First-principles data

Formula  System  Method  Remark  Result
amorphous 4:2:3 indium-gallium-zinc oxide  O atom (bonded to 1 Ga and 3 Zn; 3.11 Å from the defect) at an O vacancy holding one H (charge +1; as H on metal; the missing O was bonded to 1 In, 1 Ga and 2 Zn; nearest metals Zn at 1.9 Å, Zn at 2.0 Å, Ga at 2.9 Å, Ga at 3.0 Å and In at 3.7 Å)  LAK on r2SCAN geometries  such values missed their lab check; a learned potential made the glass; includes a lasting rearrangement of the glass  C_Q(¹⁷O) 4.65 MHz
surface formed by adsorbing HBr on bare InP(110) at an areal density of 6.1 nm⁻²  removal of one surface atom as InBr3(g), periodic surface cell, 1.47 nm² in area  rev-vdW-DF2//r2SCAN+rVV10  not checked against measurements; a rebuilt layer, which a real surface needn't reach; an upper bound  lowest-energy removal cost among the sites examined, any ligands taken off the surface 1.59 eV
non-polar orthorhombic (Pbcn) HfO2 with Sr on 3.12% of the cation sites and compensating vacancies on 1.56% of the O sites  clamped to the polar phase's (001) plane at -3% biaxial strain, in its own lowest orientation, one quasi-random Hf31SrO63 cell  HSE06 on r2SCAN+rVV10 geometries  not checked against measurements  energy difference from the polar Pca2_1 film, E − E_film(Pca2_1) -53.5 meV per formula unit
amorphous HfAl2O5  reaction Al-O + H2O → Al-OH + H-O of one molecule with one Al-O bond, at one 1.77 Å bond picked as typical, with the attacked Al bonded to 4 O, and the leaving O to 2 Al and 1 Hf at angles of 113° and 142° to the bond  r2SCAN on r2SCAN+rVV10 geometries  the same calculation in r2SCAN+rVV10 missed its lab check on reaction energies; a learned potential made the glass; other bonds change too; the search is unsure in glasses with a metal; the attacked bond doesn't fully break  reaction energy relative to the gas-phase molecule and the pristine glass (negative = exothermic) 0.71 eV
In-doped wurtzite AlN with In on 16.7% of cation sites, filling adjacent (0001) planes one after another  no applied stress, Al40In8N48 supercell, polarity inversion in 48 f.u. via the lowest-energy unconstrained route found  HSE06 on r2SCAN+rVV10 geometries  -  calculated bandgap energy (at the transition state) 3.36 eV
COOH adsorbed on Rh(111) precovered with 3.0 CH2CHCH2 per nm²  1.01 nm² cell  r2SCAN+rVV10//rev-vdW-DF2  the same calculation in rev-vdW-DF2 missed its lab check on clean surfaces; the slab's lower magnetic state isn't used  ΔEf (vs. H2O(g), CH4(g), H2(g)) 1.17 eV; change in adsorbate binding energy from the clean surface (positive = weakened, negative = strengthened) -0.04 eV
nitrogen vacancy (V_N) in the vicinity of the SiO2/GaN(1-100) interface  depth 4.4 Å in GaN from interface 2, 4 Ga nearest neighbours  HSE06  one site in one model; this method missed its lab check  Franck–Condon (vertical) charge transition level, +1 → 0, above the GaN valence band edge 3.65 eV; Franck-Condon relaxation energy in charge state 0 after the vertical transition from +1 0.68 eV; Franck–Condon (vertical) charge transition level, 0 → +1, above the GaN valence band edge 2.15 eV; Franck-Condon relaxation energy in charge state +1 after the vertical transition from 0 0.82 eV; configuration-coordinate difference ΔQ between the +1 and 0 charge states 3.5 amu^½ Å
bromine-doped SnO2 (space group P42/mnm) with 3.12% of the oxygen substituted (1.7×10²¹ dopant atoms/cm³)  periodic array of neutral dopants, at the undoped r2SCAN lattice, site symmetry m, no spin-orbit coupling  HSE06 on r2SCAN geometries  not checked against measurements; another form is close in energy, and other methods may prefer it  Ev(doped) − Ev(undoped) for the lowest sublevel of the split edge -0.426 eV; Bloch spectral weight of the lowest level of the split VBM 14 %; valence band edge shift due to doping (second split component from the bottom) 0.017 eV; second-lowest-sublevel spectral weight of the split valence band edge Ev 75 %
gas-phase dissociative electron attachment e⁻ + Ti(OMe)4 → Ti(OMe)3 + OCH3⁻  -  PBE0-D3(BJ)//ωB97X-D3(BJ)  not checked against measurements  0 K thermochemical threshold energy 2.43 eV
otherwise H-covered Si(001) with a (2×1) reconstruction  reaction SiH2Cl* + H* → SiH2* + HCl(g) (elimination from an adsorbed fragment; the group's Cl leaves with the other site's H, and its Si atom bonds to that site) at neighbouring atoms of two dimers in one row (Ge-SiH2Cl and Ge-H), slab model with a 2.36 nm² lateral cell  RPBE//r2SCAN+rVV10  not checked against measurements  overall reaction energy, products separated 1.49 eV; reaction energy, final state = products on the surface before desorption 1.60 eV; ΔE_des of the gaseous product -0.11 eV
(OH + H)/GaN(10-10) (1 OH per top Ga site, 1 H per top N site)  etch step *Ga + *OH + HCl(g) → *Ga-Cl + H2O(g) (HCl turning OH into H2O), simulation box with 0.99 nm² in-plane area  r2SCAN+rVV10  the saddle covers only a later part of the step  zero-point correction to the activation barrier (from the start of the path) 0.02 eV; change in zero-point energy from the separated reactants to the transition state 0.15 eV
wet-chemical scission of the zirconium silicate model compound Zr(OH)3–OSi(OH)3 at its Zr–O bond by aqueous H2O2 along a pathway that conserves the O–O bond  microsolvated by 3 extra waters, 1 mol/L etchant, metal binds the entering ligand first  ωB97M-V/SMD//B3LYP-D4  this method missed its lab check; includes the metal's uptake of water; the metal may hold too few waters; forms with a further bridge, which can be much lower, were left out  free energy of intermediate 3 with respect to the isolated reactants at 25 °C (bond not yet cleaved, metal bearing a new group other than water) -16.4 kJ/mol; relative Gibbs energy of TS4 (Zr-O bond breaking, 25 °C, separated reactants set to zero) -0.3 kJ/mol; Gibbs energy ΔG of the post-reactive complex relative to the reactants at infinite separation (25 °C) -7.8 kJ/mol